Simulation summary

DFT-HSE06 predicts that NdZnSbO (space group P4/nmm, No. 129) (remark: 4f moments left out) has a magnetic moment of 0.00 μB/atom.
DFT-r2SCAN predicts that Mg$_{4}$Rh$_{7}$As$_{6}$ (space group Im-3m, No. 229) has a magnetic moment of 0.00 μB/atom.
DFT-r2SCAN gives ErCoSi (space group Pnma, No. 62) (remark: 4f moments left out) a magnetic moment of 0.00 μB/atom.
r2SCAN+rVV10 predicts that LaHCl$_{2}$ (space group P6$_{3}$/mmc, No. 194) has a magnetic moment of 0.00 μB/atom.